Calculated properties

compound & space group & system & method & calculated band gap [eV] \\
\hline
tetragonal Pd-Cu-In compound Pd2CuIn & P4/mmm & (110) plane strained biaxially by +2% & HSE06 hybrid DFT & 0.00 \\